Computed values

trimethyl(pyrrolidino)silane adsorbed on bare Cu(111), molecular adsorption, coverage 0.67 nm⁻² / r²SCAN+rVV10 / net Bader charge on the adsorbate 0.01 e / work function change on adsorption -1.00 eV
the reaction CH3OH* → CH3* + OH* on Si-terminated C54-TiSi2(111) / optB88-vdW//rev-vdW-DF2 (remark: not checked against measurements) / reaction energy (each species adsorbed separately) -1.22 eV
the aqueous oxidation of the Si-P bond of SiH2(OH)-PH2 (a cluster model of phosphorus-doped silicon) by peracetic acid, 3 further explicit waters, etchant at 1 mol/L, multistep oxidation / LC-ωPBE-D3(BJ)/SMD//B3LYP-D4 (remark: this method missed its lab check) / Gibbs energy of the reactant complex relative to the separated reactants (25 °C) 16.8 kJ/mol / Gibbs energy of the first transition state relative to the separated reactants (P-O forms and O-O breaks, 25 °C) 110.4 kJ/mol / Gibbs energy of the first intermediate relative to the separated reactants (with the bond whole after the oxidant has split, 25 °C) -300.4 kJ/mol / Gibbs energy of the second transition state relative to the separated reactants (Si-O forms, 25 °C) -282.2 kJ/mol / Gibbs energy of the second intermediate relative to the separated reactants (adduct after the oxidant has split, 25 °C) -336.0 kJ/mol / Gibbs energy of the third intermediate relative to the separated reactants (with the bond whole after the oxidant has split, 25 °C) -316.0 kJ/mol
amorphous ZnSnO3 with one added Na atom, charge state q = +1, electron chemical potential at midgap, average over the cells' most stable sites / DD-PBE0 on r²SCAN geometries (remark: not checked against measurements; a learned potential made the glass) / solution energy (against a free Na atom) -3.98 eV